Calculated properties

| Formula | Space group | System | Functional | E_vac − E_VBM [eV] |
|---|---|---|---|---|
| HgTe | - | (110) film, about 12 Å thick, with S for the outermost Te | HSE06@PBE | 5.6 |
| ordered Hf₀.₅Zr₀.₅O₂ (010) | #11 | slab thickness = 3.6 Å | HSE06@PBE | 7.3 |